Simulation summary

Q: What does DD-RSH-CAM give for interstitial O in AlSb [F-43m] (remark: a further charge may be stable; a lower state may be missing; this method missed its lab check)?
A: The maximum stable charge state is 0.00 e and the lowest thermodynamically stable charge state is -2 e.

Task: estimate the r2SCAN with HSE06 band edges result for Be at a substitutional site (Be(Ge)) in diamond-cubic Ge [Fd-3m, No. 227] (remark: a further charge may be stable; this method missed its lab check).
Answer: maximum stable charge state 0.00 e and lowest thermodynamically stable charge state -2 e

Task: estimate the DD-RSH-CAM result for a substitutional Ni impurity at the W site (Ni(W)) in 2H-WSe2 (remark: a charge may not be stable; this method missed its lab check).
Answer: maximum stable charge state 1 e

Task: estimate the HSE06 result for interstitial Mg (Mg(i)) in wurtzite InN [P6_3mc, No. 186] (remark: a further charge may be stable; a lower state may be missing; this method missed its lab check).
Answer: maximum stable charge state 2 e and lowest thermodynamically stable charge state 0.00 e

Task: estimate the DD-RSH-CAM result for P on O's site in rutile GeO2 [P42/mnm] (remark: a further charge may be stable; this method missed its lab check).
Answer: maximum stable charge state 5 e and lowest thermodynamically stable charge state -1 e

Task: estimate the DD-RSH-CAM result for interstitial Cl in zinc-blende GaSb [F-43m] (remark: a lower state may be missing; this method missed its lab check).
Answer: maximum stable charge state 1 e and lowest thermodynamically stable charge state -1 e

Q: What does HSE06 give for a substitutional Si impurity at the Ga site (Si(Ga)) in β-Ga2O3 (Wyckoff letter i, multiplicity 4, bonded to 4 O, mean bond length 1.85 Å) (remark: this method missed its lab check)?
A: The maximum stable charge state is 1 e and the lowest thermodynamically stable charge state is 0.00 e.

Q: What does HSE06 give for interstitial Cr (Cr(i)) in ordered Hf0.5Zr0.5O2 [Cmmm, No. 65] (remark: a lower state may be missing; a further charge may be stable; this method missed its lab check)?
A: The maximum stable charge state is 4 e and the lowest thermodynamically stable charge state is 0.00 e.

Q: What does r2SCAN with HSE06 band edges give for interstitial Ta (Ta(i)) in sinoite (Si2ON2) (remark: a lower state may be missing; a charge may not be stable; the carriers may be the host's own; a further charge may be stable)?
A: The maximum stable charge state is 4 e.

Task: estimate the DD-RSH-CAM result for interstitial Ti in ZrO2 [Pca21] (remark: a lower state may be missing; a further charge may be stable; this method missed its lab check).
Answer: maximum stable charge state 4 e and lowest thermodynamically stable charge state 0.00 e

Q: What does r2SCAN with HSE06 band edges give for O on N's site in ScAl7N8 [Cm] (an ordered alloy, on the 2a site with 3 Al + 1 Sc neighbours at a mean 1.92 Å) (remark: a further charge may be stable; this method missed its lab check)?
A: The maximum stable charge state is 1 e and the lowest thermodynamically stable charge state is 0.00 e.

Task: estimate the DD-RSH-CAM result for a substitutional Ti impurity at the In site (Ti(In)) in zincblende InSb [F-43m, No. 216] (remark: a charge may not be stable; this method missed its lab check).
Answer: maximum stable charge state 0.00 e and lowest thermodynamically stable charge state -1 e

Task: estimate the r2SCAN with HSE06 band edges result for interstitial P (P(i)) in LiNbO3-type LiTaO3 (remark: a lower state may be missing).
Answer: maximum stable charge state 5 e and lowest thermodynamically stable charge state -3 e

Q: What does HSE06 give for a substitutional Ta impurity at the Mo site (Ta(Mo)) in 3R-MoS2 [R3m, No. 160] (remark: this method missed its lab check)?
A: The maximum stable charge state is 0.00 e and the lowest thermodynamically stable charge state is -1 e.

Q: What does HSE06 give for interstitial Al in cubic SrTiO3 [Pm-3m] (remark: a further charge may be stable; a lower state may be missing; this method missed its lab check)?
A: The maximum stable charge state is 3 e and the lowest thermodynamically stable charge state is 0.00 e.

Q: What does r2SCAN+rVV10 with HSE06 band edges give for a substitutional Cd impurity at the In site (Cd(In)) in ZB InAs (remark: this method missed its lab check)?
A: The maximum stable charge state is 0.00 e and the lowest thermodynamically stable charge state is -1 e.

Task: estimate the HSE06 result for a substitutional Sc impurity at the Ge site (Sc(Ge)) in zincblende Ge0.5Si0.5 (remark: not checked against measurements).
Answer: maximum stable charge state 0.00 e and lowest thermodynamically stable charge state -1 e

Task: estimate the HSE06 result for Br_S point defect in suspended monolayer 1T-PtS2.
Answer: highest stable charge state 1 e and minimum stable charge state -1 e

Q: What does HSE06 give for a substitutional N impurity at the O site (N(O)) in normal spinel MgAl2O4 (remark: the carriers may be the host's own; a charge may not be stable; not checked against measurements)?
A: The maximum stable charge state is 4 e.

Q: What does r2SCAN with HSE06 band edges give for a substitutional Sb impurity at the Sn site (Sb(Sn)) in rutile SnO2 [P4_2/mnm, No. 136] (remark: a further charge may be stable; this method missed its lab check)?
A: The maximum stable charge state is 1 e and the lowest thermodynamically stable charge state is 0.00 e.

Q: What does r2SCAN+rVV10 with HSE06 band edges give for a substitutional W impurity at the Cd site (W(Cd)) in wurtzite CdS (remark: a charge may not be stable; a further charge may be stable)?
A: The maximum stable charge state is 3 e.

Task: estimate the r2SCAN+rVV10 with HSE06 band edges result for interstitial P (P(i)) in α-SnO [P4/nmm, No. 129] (remark: a further charge may be stable; a lower state may be missing; this method missed its lab check).
Answer: maximum stable charge state 0.00 e and lowest thermodynamically stable charge state -1 e

Task: estimate the DD-RSH-CAM result for interstitial Ta (Ta(i)) in h-BN (remark: a lower state may be missing; a charge may not be stable; this method missed its lab check).
Answer: maximum stable charge state 3 e

Q: What does HSE06 give for S on P's site in zinc-blende AlP [F-43m] (remark: a further charge may be stable; this method missed its lab check)?
A: The maximum stable charge state is 1 e and the lowest thermodynamically stable charge state is 0.00 e.

Task: estimate the HSE06 result for a substitutional Ti impurity at the Li site (Ti(Li)) in ferroelectric LiNbO3 (remark: this method missed its lab check).
Answer: maximum stable charge state 3 e and lowest thermodynamically stable charge state 0.00 e

Task: estimate the r2SCAN with HSE06 band edges result for a substitutional Sn impurity at the B site (Sn(B)) in zincblende BP [F-43m, No. 216] (remark: a further charge may be stable; this method missed its lab check).
Answer: maximum stable charge state 1 e and lowest thermodynamically stable charge state 0.00 e

Task: estimate the HSE06 result for a substitutional Br impurity at the O site (Br(O)) in B1 MgO (remark: a further charge may be stable; this method missed its lab check).
Answer: maximum stable charge state 1 e and lowest thermodynamically stable charge state 0.00 e

Q: What does HSE06 give for a substitutional Cu impurity at the Ge site (Cu(Ge)) in ordered Ge0.25Si0.75 [P-4m2, No. 115] (ordered alloy) (remark: a further charge may be stable; this method missed its lab check)?
A: The maximum stable charge state is 0.00 e.

Q: What does DD-RSH-CAM give for Gd on Zn's site in Zn2SnO4 [P4122] (on the 4c site with 4 O neighbours at a mean 1.99 Å) (remark: a further charge may be stable; this method missed its lab check)?
A: The maximum stable charge state is 1 e and the lowest thermodynamically stable charge state is 0.00 e.

Task: estimate the r2SCAN+rVV10 with HSE06 band edges result for Br on Se's site in γ-InSe [R3m] (on the 3a site with 3 In neighbours at a mean 2.65 Å) (remark: this method missed its lab check).
Answer: maximum stable charge state 1 e and lowest thermodynamically stable charge state 0.00 e

Q: What does r2SCAN with HSE06 band edges give for a substitutional Ga impurity at the C site (Ga(C)) in 4H-SiC (lattice site of multiplicity 2 and Wyckoff letter b, bonded to 4 Si, bond lengths averaging 1.88 Å) (remark: a charge may not be stable; this method missed its lab check)?
A: The maximum stable charge state is 3 e.

Task: estimate the DD-RSH-CAM result for a substitutional Ta impurity at the Cd site (Ta(Cd)) in wurtzite CdSe [P6_3mc, No. 186] (remark: a further charge may be stable).
Answer: maximum stable charge state 3 e and lowest thermodynamically stable charge state 0.00 e